Relaxed structures from a DFT study of the ligand transfer F* + SiCl4 → Cl* + SiFCl3, which hands Cl to a top Ga atom (originally bonded to 3 N and 3 F) on GaN(0001), with three F for every four top Ga atoms

They can include metastable forms and reference structures, such as a clean host or a free molecule. Learned potentials proposed many of the starting structures, and made any amorphous part.

A slab (Cl4F12Ga64H12N64Si), relaxed in r2SCAN+rVV10 with the first 76 atoms held:
157
Lattice="12.7081 0 0 -6.3541 11.0056 0 0 0 27.5" pbc="T T F"
H 1.577 0.924 6
H 4.777 0.924 6
H 7.931 0.924 6
H 11.131 0.924 6
H 0 3.655 6
H 6.354 3.655 6
H -1.6 6.427 6
H 1.6 6.427 6
H 4.754 6.427 6
H 7.954 6.427 6
H -3.177 9.158 6
H 3.177 9.158 6
N 1.592 0.915 7.02
N 4.763 0.915 7.02
N 7.946 0.915 7.02
N 11.117 0.915 7.02
N 0 3.672 7.02
N 3.177 3.668 6.953
N 6.354 3.672 7.02
N 9.531 3.668 6.953
N -1.585 6.418 7.02
N 1.586 6.418 7.02
N 4.769 6.418 7.02
N 7.94 6.418 7.02
N -3.177 9.175 7.02
N 0 9.171 6.953
N 3.177 9.175 7.02
N 6.354 9.171 6.953
Ga 0 1.834 7.64
Ga 6.354 1.834 7.64
Ga 3.177 1.913 7.603
Ga 9.531 1.913 7.603
Ga -1.657 4.546 7.603
Ga 1.657 4.546 7.603
Ga 4.697 4.546 7.603
Ga 8.011 4.546 7.603
Ga -3.177 7.337 7.64
Ga 3.177 7.337 7.64
Ga 0 7.416 7.603
Ga 6.354 7.416 7.603
Ga -4.834 10.049 7.603
Ga -1.52 10.049 7.603
Ga 1.52 10.049 7.603
Ga 4.834 10.049 7.603
N 0 1.834 9.559
N 3.177 1.834 9.559
N 6.354 1.834 9.559
N 9.531 1.834 9.559
N -1.589 4.586 9.559
N 1.589 4.586 9.559
N 4.766 4.586 9.559
N 7.943 4.586 9.559
N -3.177 7.337 9.559
N 0 7.337 9.559
N 3.177 7.337 9.559
N 6.354 7.337 9.559
N -4.766 10.088 9.559
N -1.589 10.088 9.559
N 1.589 10.088 9.559
N 4.766 10.088 9.559
Ga 1.589 0.917 10.197
Ga 4.766 0.917 10.197
Ga 7.943 0.917 10.197
Ga 11.12 0.917 10.197
Ga 0 3.668 10.197
Ga 3.177 3.668 10.197
Ga 6.354 3.668 10.197
Ga 9.531 3.668 10.197
Ga -1.589 6.42 10.197
Ga 1.588 6.42 10.197
Ga 4.765 6.42 10.197
Ga 7.943 6.42 10.197
Ga -3.177 9.171 10.197
Ga 0 9.171 10.197
Ga 3.177 9.171 10.197
Ga 6.354 9.171 10.197
N 1.579 0.941 12.13
N 4.772 0.902 12.129
N 7.936 0.9 12.138
N 11.13 0.923 12.15
N -0.013 3.654 12.105
N 3.183 3.684 12.089
N 9.495 3.664 12.144
N -1.569 6.429 12.116
N 1.603 6.435 12.142
N 4.781 6.432 12.144
N -3.192 9.195 12.142
N 6.36 3.659 12.162
N 7.957 6.395 12.156
N -0.014 9.157 12.169
N 3.177 9.159 12.162
N 6.356 9.177 12.159
Ga 3.189 1.864 12.728
Ga -1.6 4.582 12.719
Ga 1.584 4.573 12.722
Ga 6.345 1.815 12.795
Ga 9.521 1.829 12.769
Ga 0.01 1.856 12.817
Ga 4.751 4.583 12.768
Ga -3.157 7.346 12.751
Ga 0.011 7.317 12.832
Ga 3.194 7.316 12.825
Ga 6.383 7.329 12.801
Ga -4.773 10.133 12.793
Ga -1.6 10.089 12.825
Ga 1.575 10.075 12.793
Ga 4.76 10.097 12.779
Ga 7.929 4.574 12.877
N 3.213 1.924 14.605
N 1.558 4.528 14.592
N -1.618 4.567 14.6
N -3.094 7.384 14.643
N 6.341 1.772 14.738
N 9.511 1.806 14.704
N 4.717 4.588 14.676
N 6.43 7.344 14.749
N 0.008 1.868 14.792
N 0.031 7.283 14.82
N 3.218 7.308 14.816
N -1.615 10.092 14.809
N 1.579 10.054 14.757
N 4.754 10.112 14.769
N -4.808 10.205 14.762
N 7.9 4.55 14.95
Ga 11.124 0.982 15.305
Ga -1.605 6.321 15.347
Ga 3.17 9.148 15.292
Ga 6.384 9.172 15.273
Ga 7.932 0.899 15.352
Ga 4.656 0.974 15.391
Ga 1.715 1.076 15.423
Ga 6.197 3.605 15.37
Ga -0.028 3.748 15.375
Ga 3.111 3.708 15.423
Ga 9.602 3.65 15.389
Ga 1.615 6.246 15.4
Ga 4.848 6.353 15.406
Ga -0.026 9.136 15.386
Ga -3.264 9.192 15.354
Ga 8.094 6.491 15.47
F -0.014 5.231 16.643
F 3.194 0.311 16.667
F 1.771 2.694 16.655
F 4.926 2.799 16.665
F 10.739 3.035 16.742
F 2.835 5.368 16.68
F -3.007 5.814 16.672
F -4.353 8.292 16.694
F 5.738 5.895 16.927
F 8.061 1.05 17.113
F 5.692 8.947 17.122
F -0.036 9.073 17.157
Cl 12.031 0.573 17.665
Cl 3.067 9.091 17.681
Si 4.988 9.723 18.55
Cl 6.199 8.56 19.684
Cl 3.983 10.696 20.076

A slab (Cl4F12Ga64H12N64Si), relaxed in r2SCAN+rVV10 with the first 76 atoms held:
157
Lattice="12.7081 0 0 -6.3541 11.0056 0 0 0 27.5" pbc="T T F"
H 1.577 0.924 6
H 4.777 0.924 6
H 7.931 0.924 6
H 11.131 0.924 6
H 0 3.655 6
H 6.354 3.655 6
H -1.6 6.427 6
H 1.6 6.427 6
H 4.754 6.427 6
H 7.954 6.427 6
H -3.177 9.158 6
H 3.177 9.158 6
N 1.592 0.915 7.02
N 4.763 0.915 7.02
N 7.946 0.915 7.02
N 11.117 0.915 7.02
N 0 3.672 7.02
N 3.177 3.668 6.953
N 6.354 3.672 7.02
N 9.531 3.668 6.953
N -1.585 6.418 7.02
N 1.586 6.418 7.02
N 4.769 6.418 7.02
N 7.94 6.418 7.02
N -3.177 9.175 7.02
N 0 9.171 6.953
N 3.177 9.175 7.02
N 6.354 9.171 6.953
Ga 0 1.834 7.64
Ga 6.354 1.834 7.64
Ga 3.177 1.913 7.603
Ga 9.531 1.913 7.603
Ga -1.657 4.546 7.603
Ga 1.657 4.546 7.603
Ga 4.697 4.546 7.603
Ga 8.011 4.546 7.603
Ga -3.177 7.337 7.64
Ga 3.177 7.337 7.64
Ga 0 7.416 7.603
Ga 6.354 7.416 7.603
Ga -4.834 10.049 7.603
Ga -1.52 10.049 7.603
Ga 1.52 10.049 7.603
Ga 4.834 10.049 7.603
N 0 1.834 9.559
N 3.177 1.834 9.559
N 6.354 1.834 9.559
N 9.531 1.834 9.559
N -1.589 4.586 9.559
N 1.589 4.586 9.559
N 4.766 4.586 9.559
N 7.943 4.586 9.559
N -3.177 7.337 9.559
N 0 7.337 9.559
N 3.177 7.337 9.559
N 6.354 7.337 9.559
N -4.766 10.088 9.559
N -1.589 10.088 9.559
N 1.589 10.088 9.559
N 4.766 10.088 9.559
Ga 1.589 0.917 10.197
Ga 4.766 0.917 10.197
Ga 7.943 0.917 10.197
Ga 11.12 0.917 10.197
Ga 0 3.668 10.197
Ga 3.177 3.668 10.197
Ga 6.354 3.668 10.197
Ga 9.531 3.668 10.197
Ga -1.589 6.42 10.197
Ga 1.588 6.42 10.197
Ga 4.765 6.42 10.197
Ga 7.943 6.42 10.197
Ga -3.177 9.171 10.197
Ga 0 9.171 10.197
Ga 3.177 9.171 10.197
Ga 6.354 9.171 10.197
N 1.604 0.932 12.148
N 4.75 0.947 12.137
N 11.108 0.909 12.145
N -0.022 3.635 12.124
N 3.195 3.653 12.144
N -1.571 6.42 12.146
N 1.606 6.414 12.11
N -3.177 9.14 12.1
N 0.014 9.186 12.114
N 6.338 9.167 12.123
N 7.933 0.917 12.152
N 6.362 3.683 12.151
N 9.538 3.686 12.162
N 4.767 6.435 12.155
N 7.958 6.426 12.164
N 3.145 9.155 12.16
Ga 1.577 4.567 12.704
Ga -4.756 10.079 12.708
Ga -1.599 10.091 12.686
Ga 4.745 10.066 12.746
Ga 0.002 1.812 12.8
Ga 6.341 1.848 12.788
Ga 9.518 1.852 12.778
Ga -1.564 4.595 12.828
Ga 4.764 4.6 12.806
Ga 7.948 4.596 12.834
Ga -3.148 7.332 12.831
Ga 3.165 7.313 12.824
Ga 6.365 7.344 12.815
Ga 0.033 7.351 12.755
Ga 1.566 10.094 12.816
Ga 3.176 1.845 12.872
N 1.545 4.534 14.575
N -4.745 10.041 14.59
N -1.623 10.098 14.555
N 6.333 1.848 14.727
N 9.508 1.846 14.733
N 4.755 4.615 14.748
N 0.128 7.414 14.65
N 4.708 10.043 14.705
N -0.019 1.749 14.754
N -1.524 4.613 14.793
N 7.95 4.598 14.813
N -3.096 7.342 14.799
N 3.139 7.306 14.799
N 6.372 7.378 14.769
N 1.55 10.107 14.84
N 3.174 1.852 14.93
Ga 11.086 0.875 15.239
Ga 7.9 0.96 15.35
Ga 3.136 9.133 15.307
Ga -3.14 9.229 15.305
Ga 6.377 9.244 15.279
Ga 4.786 0.827 15.377
Ga 0.07 3.616 15.385
Ga 6.322 3.684 15.372
Ga 9.579 3.706 15.392
Ga 3.103 3.769 15.391
Ga 1.558 6.273 15.379
Ga -1.392 6.513 15.422
Ga 7.978 6.462 15.415
Ga -0.14 9.213 15.368
Ga 1.576 0.777 15.485
Ga 4.763 6.429 15.454
F 2.851 5.181 16.677
F 0.095 5.815 16.666
F -1.293 8.276 16.651
F -6.104 10.599 16.672
F -3.335 10.652 16.651
F -0.52 10.937 16.693
F 1.105 2.94 16.785
F 10.484 0.577 17.081
F 6.01 3.432 17.101
F 9.965 3.558 17.117
F 4.985 6.919 17.136
F 8.128 6.683 17.157
Cl 8.006 1.378 17.732
Cl 3.178 9.147 17.685
Si 9.59 0.191 18.553
Cl 11.141 0.95 19.61
Cl 2.082 10.545 20.145

A slab (Cl4F12Ga64H12N64Si), relaxed in r2SCAN+rVV10 with the first 76 atoms held:
157
Lattice="12.7081 0 0 -6.3541 11.0056 0 0 0 27.5" pbc="T T F"
H 1.577 0.924 6
H 4.777 0.924 6
H 7.931 0.924 6
H 11.131 0.924 6
H 0 3.655 6
H 6.354 3.655 6
H -1.6 6.427 6
H 1.6 6.427 6
H 4.754 6.427 6
H 7.954 6.427 6
H -3.177 9.158 6
H 3.177 9.158 6
N 1.592 0.915 7.02
N 4.763 0.915 7.02
N 7.946 0.915 7.02
N 11.117 0.915 7.02
N 0 3.672 7.02
N 3.177 3.668 6.953
N 6.354 3.672 7.02
N 9.531 3.668 6.953
N -1.585 6.418 7.02
N 1.586 6.418 7.02
N 4.769 6.418 7.02
N 7.94 6.418 7.02
N -3.177 9.175 7.02
N 0 9.171 6.953
N 3.177 9.175 7.02
N 6.354 9.171 6.953
Ga 0 1.834 7.64
Ga 6.354 1.834 7.64
Ga 3.177 1.913 7.603
Ga 9.531 1.913 7.603
Ga -1.657 4.546 7.603
Ga 1.657 4.546 7.603
Ga 4.697 4.546 7.603
Ga 8.011 4.546 7.603
Ga -3.177 7.337 7.64
Ga 3.177 7.337 7.64
Ga 0 7.416 7.603
Ga 6.354 7.416 7.603
Ga -4.834 10.049 7.603
Ga -1.52 10.049 7.603
Ga 1.52 10.049 7.603
Ga 4.834 10.049 7.603
N 0 1.834 9.559
N 3.177 1.834 9.559
N 6.354 1.834 9.559
N 9.531 1.834 9.559
N -1.589 4.586 9.559
N 1.589 4.586 9.559
N 4.766 4.586 9.559
N 7.943 4.586 9.559
N -3.177 7.337 9.559
N 0 7.337 9.559
N 3.177 7.337 9.559
N 6.354 7.337 9.559
N -4.766 10.088 9.559
N -1.589 10.088 9.559
N 1.589 10.088 9.559
N 4.766 10.088 9.559
Ga 1.589 0.917 10.197
Ga 4.766 0.917 10.197
Ga 7.943 0.917 10.197
Ga 11.12 0.917 10.197
Ga 0 3.668 10.197
Ga 3.177 3.668 10.197
Ga 6.354 3.668 10.197
Ga 9.531 3.668 10.197
Ga -1.589 6.42 10.197
Ga 1.588 6.42 10.197
Ga 4.765 6.42 10.197
Ga 7.943 6.42 10.197
Ga -3.177 9.171 10.197
Ga 0 9.171 10.197
Ga 3.177 9.171 10.197
Ga 6.354 9.171 10.197
N 4.737 0.942 12.133
N 7.915 0.899 12.147
N 11.079 0.931 12.112
N -0.027 3.649 12.118
N 3.193 3.645 12.148
N 6.361 3.689 12.146
N -1.581 6.415 12.147
N 1.628 6.413 12.11
N 3.166 9.147 12.133
N -3.172 9.162 12.135
N 0.021 9.169 12.113
N 6.373 9.168 12.121
N 1.58 0.925 12.173
N 9.523 3.676 12.159
N 4.773 6.434 12.167
N 7.974 6.44 12.173
Ga 1.576 4.566 12.698
Ga 0.038 7.327 12.725
Ga -1.571 10.099 12.706
Ga 4.767 10.088 12.688
Ga -0.045 1.819 12.786
Ga 6.33 1.845 12.773
Ga 9.486 1.838 12.794
Ga -1.585 4.582 12.816
Ga 4.762 4.592 12.796
Ga 7.949 4.605 12.823
Ga 3.176 7.336 12.838
Ga -3.134 7.352 12.849
Ga 6.375 7.353 12.811
Ga -4.758 10.083 12.803
Ga 1.596 10.064 12.808
Ga 3.162 1.832 12.877
N 1.538 4.534 14.572
N 0.129 7.331 14.615
N -1.519 10.102 14.59
N 4.778 10.105 14.557
N -0.146 1.799 14.715
N 6.297 1.866 14.69
N -4.741 10.062 14.742
N 9.406 1.833 14.752
N -1.575 4.59 14.783
N 4.746 4.612 14.763
N 7.946 4.63 14.794
N 3.167 7.339 14.844
N 6.389 7.375 14.78
N 1.612 10.015 14.794
N 3.147 1.836 14.936
N -3.055 7.38 14.857
Ga 10.975 0.844 15.306
Ga 0.035 3.626 15.348
Ga 6.343 3.674 15.346
Ga 4.79 6.455 15.328
Ga -0.033 9.123 15.291
Ga 4.792 0.821 15.427
Ga 7.811 0.846 15.354
Ga 3.087 3.746 15.37
Ga 9.528 3.671 15.385
Ga 1.58 6.275 15.377
Ga -1.383 6.453 15.388
Ga 8.008 6.478 15.405
Ga 3.306 9.234 15.418
Ga -3.075 9.288 15.354
Ga 6.295 9.269 15.379
Ga 1.434 0.91 15.48
F 0.034 5.747 16.65
F 6.399 0.28 16.676
F 1.122 2.83 16.716
F 2.773 5.115 16.711
F -1.019 8.399 16.723
F 4.88 8.703 16.678
F -2.887 10.669 16.714
F -6.147 10.968 16.694
F 3.451 10.975 16.654
F 6.162 3.498 17.105
F 9.812 3.477 17.124
F 8.012 6.719 17.163
Cl 5.14 6.149 17.918
Cl 2.195 8.012 17.924
Si 3.819 7.312 18.998
Cl 4.783 8.869 19.799
Cl 3.063 6.101 20.408

A slab (ClF11Ga64H12N64), relaxed in r2SCAN+rVV10 with the first 76 atoms held:
152
Lattice="12.7081 0 0 -6.3541 11.0056 0 0 0 27.5" pbc="T T F"
H 1.577 0.924 6
H 4.777 0.924 6
H 7.931 0.924 6
H 11.131 0.924 6
H 0 3.655 6
H 6.354 3.655 6
H -1.6 6.427 6
H 1.6 6.427 6
H 4.754 6.427 6
H 7.954 6.427 6
H -3.177 9.158 6
H 3.177 9.158 6
N 1.592 0.915 7.02
N 4.763 0.915 7.02
N 7.946 0.915 7.02
N 11.117 0.915 7.02
N 0 3.672 7.02
N 3.177 3.668 6.953
N 6.354 3.672 7.02
N 9.531 3.668 6.953
N -1.585 6.418 7.02
N 1.586 6.418 7.02
N 4.769 6.418 7.02
N 7.94 6.418 7.02
N -3.177 9.175 7.02
N 0 9.171 6.953
N 3.177 9.175 7.02
N 6.354 9.171 6.953
Ga 0 1.834 7.64
Ga 6.354 1.834 7.64
Ga 3.177 1.913 7.603
Ga 9.531 1.913 7.603
Ga -1.657 4.546 7.603
Ga 1.657 4.546 7.603
Ga 4.697 4.546 7.603
Ga 8.011 4.546 7.603
Ga -3.177 7.337 7.64
Ga 3.177 7.337 7.64
Ga 0 7.416 7.603
Ga 6.354 7.416 7.603
Ga -4.834 10.049 7.603
Ga -1.52 10.049 7.603
Ga 1.52 10.049 7.603
Ga 4.834 10.049 7.603
N 0 1.834 9.559
N 3.177 1.834 9.559
N 6.354 1.834 9.559
N 9.531 1.834 9.559
N -1.589 4.586 9.559
N 1.589 4.586 9.559
N 4.766 4.586 9.559
N 7.943 4.586 9.559
N -3.177 7.337 9.559
N 0 7.337 9.559
N 3.177 7.337 9.559
N 6.354 7.337 9.559
N -4.766 10.088 9.559
N -1.589 10.088 9.559
N 1.589 10.088 9.559
N 4.766 10.088 9.559
Ga 1.589 0.917 10.197
Ga 4.766 0.917 10.197
Ga 7.943 0.917 10.197
Ga 11.12 0.917 10.197
Ga 0 3.668 10.197
Ga 3.177 3.668 10.197
Ga 6.354 3.668 10.197
Ga 9.531 3.668 10.197
Ga -1.589 6.42 10.197
Ga 1.588 6.42 10.197
Ga 4.765 6.42 10.197
Ga 7.943 6.42 10.197
Ga -3.177 9.171 10.197
Ga 0 9.171 10.197
Ga 3.177 9.171 10.197
Ga 6.354 9.171 10.197
N 7.958 0.935 12.13
N 3.189 3.633 12.123
N -1.569 6.425 12.133
N 1.588 6.416 12.1
N 4.755 6.401 12.144
N -3.198 9.165 12.104
N -0.01 9.176 12.114
N 3.152 9.17 12.12
N 6.318 9.16 12.146
N 1.586 0.925 12.176
N 4.792 0.913 12.15
N 11.143 0.924 12.161
N -0.004 3.641 12.162
N 6.383 3.664 12.156
N 9.542 3.72 12.153
N 7.913 6.439 12.159
Ga 9.549 1.874 12.746
Ga 1.604 4.583 12.725
Ga -3.168 7.34 12.749
Ga 3.155 7.333 12.75
Ga 3.206 1.811 12.822
Ga 6.379 1.832 12.817
Ga 4.765 4.548 12.768
Ga -1.556 4.609 12.83
Ga 7.949 4.617 12.832
Ga 6.309 7.341 12.822
Ga 0.029 7.355 12.775
Ga -4.782 10.071 12.766
Ga -1.61 10.06 12.764
Ga 1.559 10.098 12.756
Ga 4.726 10.082 12.781
Ga 0.009 1.829 12.896
N 1.657 4.608 14.604
N 9.565 1.934 14.659
N 4.766 4.498 14.701
N -3.149 7.324 14.654
N 3.137 7.342 14.662
N 0.092 7.391 14.693
N -4.815 10.027 14.666
N -1.661 10.007 14.667
N 1.518 10.117 14.679
N 4.65 10.054 14.725
N 3.272 1.782 14.796
N 6.43 1.825 14.798
N -1.508 4.653 14.809
N 7.953 4.676 14.834
N 6.224 7.333 14.857
N 0.006 1.811 14.986
Ga 8.064 0.899 15.309
Ga 4.607 6.31 15.284
Ga -1.499 6.556 15.314
Ga 7.942 6.571 15.325
Ga 3.036 9.145 15.313
Ga 1.697 0.804 15.444
Ga 4.867 0.773 15.354
Ga 11.018 0.86 15.388
Ga 3.124 3.648 15.366
Ga 6.373 3.672 15.386
Ga 9.587 3.74 15.365
Ga 1.593 6.383 15.42
Ga -3.239 9.137 15.441
Ga -0.069 9.204 15.445
Ga 6.3 9.236 15.382
Ga 0.159 3.775 15.459
F 9.49 0.393 16.666
F 1.846 3.069 16.713
F 0.333 5.427 16.68
F 3.421 5.653 16.664
F -4.543 7.917 16.708
F -1.543 8.046 16.651
F -3.456 10.839 16.698
F -0.353 10.88 16.698
F 6.211 10.295 16.878
F 9.748 3.576 17.122
F 6.15 3.71 17.14
Cl 1.868 8.432 17.216

A slab (ClF11Ga64H12N64), relaxed in r2SCAN+rVV10 with the first 76 atoms held:
152
Lattice="12.7081 0 0 -6.3541 11.0056 0 0 0 27.5" pbc="T T F"
H 1.577 0.924 6
H 4.777 0.924 6
H 7.931 0.924 6
H 11.131 0.924 6
H 0 3.655 6
H 6.354 3.655 6
H -1.6 6.427 6
H 1.6 6.427 6
H 4.754 6.427 6
H 7.954 6.427 6
H -3.177 9.158 6
H 3.177 9.158 6
N 1.592 0.915 7.02
N 4.763 0.915 7.02
N 7.946 0.915 7.02
N 11.117 0.915 7.02
N 0 3.672 7.02
N 3.177 3.668 6.953
N 6.354 3.672 7.02
N 9.531 3.668 6.953
N -1.585 6.418 7.02
N 1.586 6.418 7.02
N 4.769 6.418 7.02
N 7.94 6.418 7.02
N -3.177 9.175 7.02
N 0 9.171 6.953
N 3.177 9.175 7.02
N 6.354 9.171 6.953
Ga 0 1.834 7.64
Ga 6.354 1.834 7.64
Ga 3.177 1.913 7.603
Ga 9.531 1.913 7.603
Ga -1.657 4.546 7.603
Ga 1.657 4.546 7.603
Ga 4.697 4.546 7.603
Ga 8.011 4.546 7.603
Ga -3.177 7.337 7.64
Ga 3.177 7.337 7.64
Ga 0 7.416 7.603
Ga 6.354 7.416 7.603
Ga -4.834 10.049 7.603
Ga -1.52 10.049 7.603
Ga 1.52 10.049 7.603
Ga 4.834 10.049 7.603
N 0 1.834 9.559
N 3.177 1.834 9.559
N 6.354 1.834 9.559
N 9.531 1.834 9.559
N -1.589 4.586 9.559
N 1.589 4.586 9.559
N 4.766 4.586 9.559
N 7.943 4.586 9.559
N -3.177 7.337 9.559
N 0 7.337 9.559
N 3.177 7.337 9.559
N 6.354 7.337 9.559
N -4.766 10.088 9.559
N -1.589 10.088 9.559
N 1.589 10.088 9.559
N 4.766 10.088 9.559
Ga 1.589 0.917 10.197
Ga 4.766 0.917 10.197
Ga 7.943 0.917 10.197
Ga 11.12 0.917 10.197
Ga 0 3.668 10.197
Ga 3.177 3.668 10.197
Ga 6.354 3.668 10.197
Ga 9.531 3.668 10.197
Ga -1.589 6.42 10.197
Ga 1.588 6.42 10.197
Ga 4.765 6.42 10.197
Ga 7.943 6.42 10.197
Ga -3.177 9.171 10.197
Ga 0 9.171 10.197
Ga 3.177 9.171 10.197
Ga 6.354 9.171 10.197
N 1.597 0.923 12.121
N 4.772 0.904 12.111
N 11.102 0.929 12.147
N 6.323 3.646 12.126
N -0.016 3.668 12.107
N 3.163 3.675 12.102
N 9.495 3.671 12.127
N 1.624 6.405 12.145
N 4.788 6.447 12.127
N 0.03 9.138 12.135
N 7.929 0.905 12.155
N -1.593 6.437 12.165
N 7.965 6.423 12.171
N -3.188 9.145 12.162
N 3.19 9.181 12.17
N 6.356 9.21 12.163
Ga 0.005 1.843 12.746
Ga 3.193 1.855 12.734
Ga -1.607 4.576 12.746
Ga 4.735 4.599 12.735
Ga -1.567 10.066 12.713
Ga 6.337 1.818 12.798
Ga 9.504 1.851 12.788
Ga 1.575 4.552 12.787
Ga 7.893 4.569 12.78
Ga 0.038 7.301 12.805
Ga 3.203 7.342 12.81
Ga 6.378 7.368 12.784
Ga -4.751 10.117 12.812
Ga 1.588 10.077 12.827
Ga 4.765 10.118 12.842
Ga -3.168 7.331 12.894
N 3.237 1.884 14.632
N -1.646 4.55 14.641
N 4.682 4.631 14.63
N -1.515 10.056 14.607
N 0.029 1.839 14.654
N 9.469 1.881 14.749
N 1.537 4.483 14.7
N 7.798 4.507 14.715
N 6.413 7.415 14.718
N 6.3 1.79 14.761
N 0.108 7.247 14.762
N 3.252 7.345 14.772
N 1.575 10.066 14.805
N -4.715 10.178 14.784
N 4.765 10.183 14.852
N -3.153 7.339 15
Ga 4.687 0.859 15.283
Ga 1.661 1.072 15.31
Ga 11.12 1.09 15.307
Ga 6.143 3.635 15.335
Ga 9.475 3.748 15.342
Ga 4.872 6.391 15.307
Ga -0.015 9.084 15.34
Ga 7.908 0.918 15.384
Ga -0.082 3.659 15.425
Ga -1.474 6.305 15.434
Ga 1.722 6.268 15.35
Ga 7.879 6.298 15.45
Ga 6.399 9.238 15.383
Ga -3.089 9.295 15.379
Ga 3.163 3.675 15.486
Ga 3.188 9.175 15.454
F 6.278 5.729 16.65
F -2.802 10.94 16.641
F -1.385 2.507 16.671
F 1.722 2.467 16.675
F 4.773 3.067 16.669
F 9.322 5.061 16.731
F -0.312 5.328 16.699
F 2.894 5.395 16.688
F -0.9 8.694 16.883
F 7.892 1.187 17.132
F 6.664 9.139 17.132
Cl 3.042 8.956 17.593

A slab (Cl4F12Ga64H12N64Si), relaxed in r2SCAN+rVV10 with the first 76 atoms held:
157
Lattice="12.7081 0 0 -6.3541 11.0056 0 0 0 27.5" pbc="T T F"
H 1.577 0.924 6
H 4.777 0.924 6
H 7.931 0.924 6
H 11.131 0.924 6
H 0 3.655 6
H 6.354 3.655 6
H -1.6 6.427 6
H 1.6 6.427 6
H 4.754 6.427 6
H 7.954 6.427 6
H -3.177 9.158 6
H 3.177 9.158 6
N 1.592 0.915 7.02
N 4.763 0.915 7.02
N 7.946 0.915 7.02
N 11.117 0.915 7.02
N 0 3.672 7.02
N 3.177 3.668 6.953
N 6.354 3.672 7.02
N 9.531 3.668 6.953
N -1.585 6.418 7.02
N 1.586 6.418 7.02
N 4.769 6.418 7.02
N 7.94 6.418 7.02
N -3.177 9.175 7.02
N 0 9.171 6.953
N 3.177 9.175 7.02
N 6.354 9.171 6.953
Ga 0 1.834 7.64
Ga 6.354 1.834 7.64
Ga 3.177 1.913 7.603
Ga 9.531 1.913 7.603
Ga -1.657 4.546 7.603
Ga 1.657 4.546 7.603
Ga 4.697 4.546 7.603
Ga 8.011 4.546 7.603
Ga -3.177 7.337 7.64
Ga 3.177 7.337 7.64
Ga 0 7.416 7.603
Ga 6.354 7.416 7.603
Ga -4.834 10.049 7.603
Ga -1.52 10.049 7.603
Ga 1.52 10.049 7.603
Ga 4.834 10.049 7.603
N 0 1.834 9.559
N 3.177 1.834 9.559
N 6.354 1.834 9.559
N 9.531 1.834 9.559
N -1.589 4.586 9.559
N 1.589 4.586 9.559
N 4.766 4.586 9.559
N 7.943 4.586 9.559
N -3.177 7.337 9.559
N 0 7.337 9.559
N 3.177 7.337 9.559
N 6.354 7.337 9.559
N -4.766 10.088 9.559
N -1.589 10.088 9.559
N 1.589 10.088 9.559
N 4.766 10.088 9.559
Ga 1.589 0.917 10.197
Ga 4.766 0.917 10.197
Ga 7.943 0.917 10.197
Ga 11.12 0.917 10.197
Ga 0 3.668 10.197
Ga 3.177 3.668 10.197
Ga 6.354 3.668 10.197
Ga 9.531 3.668 10.197
Ga -1.589 6.42 10.197
Ga 1.588 6.42 10.197
Ga 4.765 6.42 10.197
Ga 7.943 6.42 10.197
Ga -3.177 9.171 10.197
Ga 0 9.171 10.197
Ga 3.177 9.171 10.197
Ga 6.354 9.171 10.197
N 7.943 0.948 12.129
N -0.002 3.652 12.146
N 3.184 3.656 12.142
N 6.359 3.673 12.15
N -1.567 6.407 12.1
N 1.598 6.402 12.118
N 4.755 6.42 12.14
N 7.926 6.429 12.127
N -3.176 9.168 12.136
N -0.009 9.197 12.112
N 3.166 9.158 12.141
N 1.592 0.899 12.164
N 4.773 0.912 12.154
N 11.119 0.911 12.162
N 9.533 3.696 12.153
N 6.346 9.182 12.16
Ga -3.157 7.317 12.716
Ga 0.013 7.357 12.698
Ga 1.577 10.114 12.743
Ga 0.012 1.823 12.796
Ga 3.187 1.826 12.813
Ga 6.351 1.844 12.818
Ga 9.526 1.862 12.774
Ga -1.576 4.601 12.797
Ga 1.596 4.571 12.769
Ga 4.766 4.585 12.805
Ga 7.935 4.609 12.808
Ga 3.164 7.319 12.795
Ga 6.335 7.346 12.795
Ga -4.756 10.06 12.841
Ga -1.596 10.081 12.815
Ga 4.744 10.067 12.808
N -3.104 7.23 14.595
N 0.045 7.396 14.581
N 9.541 1.892 14.725
N 1.592 4.56 14.711
N 4.761 4.586 14.743
N 3.126 7.299 14.745
N 6.316 7.345 14.736
N 1.558 10.149 14.654
N 0.002 1.818 14.78
N 3.19 1.82 14.761
N 6.357 1.853 14.766
N -1.55 4.625 14.763
N 7.939 4.649 14.776
N -4.726 10.016 14.809
N -1.601 10.049 14.78
N 4.691 10.058 14.796
Ga 11.087 0.905 15.225
Ga 0.012 3.685 15.325
Ga 1.497 6.398 15.33
Ga 7.965 6.523 15.282
Ga 3.048 9.134 15.341
Ga 0.026 9.153 15.325
Ga 1.631 0.864 15.392
Ga 4.776 0.895 15.404
Ga 7.947 0.949 15.365
Ga 3.19 3.658 15.386
Ga 6.351 3.694 15.411
Ga 9.534 3.733 15.36
Ga 4.741 6.408 15.394
Ga -1.457 6.5 15.358
Ga -3.136 8.968 15.415
Ga 6.358 9.14 15.486
F 0.149 5.87 16.641
F -1.692 8.023 16.629
F -4.441 7.826 16.676
F 4.861 0.649 17.143
F 8.351 0.736 17.072
F 1.498 0.878 17.147
F 9.739 3.841 17.113
F 2.934 3.864 17.114
F 4.628 6.657 17.127
F 6.438 3.787 17.156
Cl 1.609 8.605 17.173
F 5.983 9.452 17.175
F 11.164 1.008 17.28
Cl -0.005 3.383 17.908
Si 11.658 1.754 18.647
Cl 0.094 0.545 19.712
Cl 10.051 2.323 19.655
